First-principles data

interstitial N at the Σ3 (112)[1-10] symmetric tilt grain boundary in L12 Al3Sc, solute concentration at the boundary of 1 atom/1.64 nm² | DFT-r2SCAN (remark: not checked against measurements) | E_seg at the most stable site, relative to a bulk Al3Sc interstitial site (negative = bound): -0.98 eV